Compound; Case; Method; Remark; Energy of the heaped or upright form less the flat-lying form [eV]
a 5-atom W cluster on bare IrO2(110); unreacted with the surface; PBEsol; "the same calculation in r2SCAN+rVV10 missed its lab check; rests on an intact structure that is metastable against reacting with the surface; the thin slab distorts"; -0.78